In on the Pd site in Ba4CuPdZn2 (P-6m2, No. 187) (1 in every 4 substituted) was studied in rev-vdW-DF2, where its average DOS within approximately ±0.4 eV of the Fermi level equals 0.817 states/eV per atom.
Within DFT-LDA, Mo3Ir (Pm-3n) is found to have an average DOS within approximately ±0.4 eV of the Fermi level of 1.101 states/eV per atom.
Within DFT-LDA, Ti substituting for Hf in AlB2-type HfB2 (P6/mmm) (1 in 8) is found to have an average DOS within approximately ±0.4 eV of the Fermi level of 0.106 states/eV per atom.
Rh on the Co site in AlCoMn2 (P4mm, No. 99) (1 in every 8 substituted) was studied in r²SCAN, where its average DOS within approximately ±0.4 eV of the Fermi level equals 0.625 states/eV per atom, its spin polarisation in the vicinity of the Fermi level equals -22.56 %, its total magnetization of the cell equals 62.07 μB and its highest spin magnetic moment among all atomic sites equals 3.545 μB.